Calculated properties

Task: estimate the transition-state theory on ωB97M-V//r2SCAN+rVV10 result for the reaction Mo(CO)6 → Mo(CO)5* + CO on methylated amorphous SiO2 (a model of SiOCH), with 2.8 Si-CH3 and 1.4 OH per nm² (1.45 nm² cell, gas at 10 Pa) (remark: r2SCAN+rVV10 missed its lab check on sticking probabilities; one patch of a glass that a learned potential made; the slab may have a lower form).
Answer: log10 of the site-normalized net reaction rate in s⁻¹ at 150 °C, with competing channels neglected -7.7, log10 of the site-normalized net reaction rate in s⁻¹ at 250 °C, with competing channels neglected -6.1, log10 of the site-normalized net reaction rate in s⁻¹ at 350 °C, with competing channels neglected -5.0 and log10 of the site-normalized net reaction rate in s⁻¹ at 450 °C, with competing channels neglected -4.2

Q: What does transition-state theory on r2SCAN+rVV10 give for the reaction N-H* + MoCp2H2 → N-MoH(C5H5)2* + H2 (MoCp2H2 = bis(cyclopentadienyl)dihydridomolybdenum) at a full inhibitor layer of acetylacetone (enol) (bound by Hacac + NH2* → C5H7O2* + NH3; 3.4 per nm²) on amorphous Si3N4 with 4.3 NH2 and 4.3 NH per nm² (1.16 nm² cell, gas at 10 Pa) (remark: not checked against measurements; from a constrained structure, not a true saddle; its edge-sharing tetrahedra may be unusually reactive; its electronic state is in doubt; one patch of a glass that a learned potential made; the final products' energy is unknown; the slab has a lower form; with estimated vibrations)?
A: The log10 of the site-normalized net reaction rate in s⁻¹ at 150 °C, with competing channels neglected is -70.7, the log10 of the site-normalized net reaction rate in s⁻¹ at 250 °C, with competing channels neglected is -57.5 and the log10 of the site-normalized net reaction rate in s⁻¹ at 350 °C, with competing channels neglected is -48.5.

Q: What does transition-state theory on rev-vdW-DF2//r2SCAN+rVV10 give for the reaction PhSH → SPh* + H* (by S-H scission, on the surface's metal atoms; PhSH = benzenethiol) on clean TiN(100) (cell footprint 1.16 nm², gas pressure set to 10 Pa) (remark: this method missed its lab check on sticking probabilities; a structure isn't fully relaxed; assumes that the H is carried off; with estimated vibrations)?
A: The log10 of the site-normalized net reaction rate in s⁻¹ at 150 °C, with competing channels neglected is 4.4, the log10 of the site-normalized net reaction rate in s⁻¹ at 250 °C, with competing channels neglected is 4.3, the log10 of the site-normalized net reaction rate in s⁻¹ at 350 °C, with competing channels neglected is 4.2 and the log10 of the site-normalized net reaction rate in s⁻¹ at 450 °C, with competing channels neglected is 3.9.

Task: estimate the transition-state theory on optB88-vdW//r2SCAN+rVV10 result for the reaction Ta(NMe2)5 → Ta(NMe2)4* + NMe2* (Ta(NMe2)5 = pentakis(dimethylamido)tantalum) at a full inhibitor layer of bis(dimethylamino)dimethylsilane (bound by SiMe2(NMe2)2 → SiC6H17N2* + ½ H2; 1.9 per nm²), less one molecule per cell, on bare Ru(0001) (1.57 nm² cell, gas at 10 Pa) (remark: not checked against measurements; an unconfirmed saddle; the inhibitors move aside, over an unknown barrier; the product can fall back, so it assumes a further step that takes 1 s; with estimated vibrations).
Answer: log10 of the site-normalized net reaction rate in s⁻¹ at 150 °C, with competing channels neglected -7.0, log10 of the site-normalized net reaction rate in s⁻¹ at 250 °C, with competing channels neglected -8.7 and log10 of the site-normalized net reaction rate in s⁻¹ at 350 °C, with competing channels neglected -10.3

Q: What does transition-state theory on optB88-vdW//r2SCAN+rVV10 give for the reaction O-H* + MoCl5 → O-MoCl4* + HCl at a full inhibitor layer of hexafluoroacetylacetone (enol) (bound by Hhfac + OH* → C5HO2F6* + H2O; 2.7 per nm²) on amorphous Al₂O₃ with 7.2 OH/nm² (cell footprint 1.11 nm², gas pressure set to 10 Pa) (remark: not checked against measurements; one patch of a glass that a learned potential made; the slab has a lower form; with estimated vibrations)?
A: The log10 of the site-normalized net reaction rate in s⁻¹ at 250 °C, with competing channels neglected is -20.6, the log10 of the site-normalized net reaction rate in s⁻¹ at 400 °C, with competing channels neglected is -16.5 and the log10 of the site-normalized net reaction rate in s⁻¹ at 550 °C, with competing channels neglected is -13.9.

Task: estimate the transition-state theory on r2SCAN+rVV10 result for the reaction O-H* + Hf(MeCp)2Me2 → O-Hf(MeCp)Me2* + MeCpH (Hf(MeCp)2Me2 = dimethylbis(methylcyclopentadienyl)hafnium) at a full inhibitor layer of acetic acid (bound by AcOH + OH* → C2H3O2* + H2O; 6.7 per nm²), less one molecule per cell, on amorphous HfO2 with 6.7 OH per nm² (1.19 nm² cell, gas at 10 Pa) (remark: not checked against measurements; a higher saddle may lie on the way; a surface atom is drawn up, over an unknown barrier; from a constrained structure, not a true saddle; one patch of a glass that a learned potential made; the true top may be higher; with estimated vibrations).
Answer: log10 of the site-normalized net reaction rate in s⁻¹ at 150 °C, with competing channels neglected -21.4, log10 of the site-normalized net reaction rate in s⁻¹ at 250 °C, with competing channels neglected -17.9 and log10 of the site-normalized net reaction rate in s⁻¹ at 350 °C, with competing channels neglected -15.4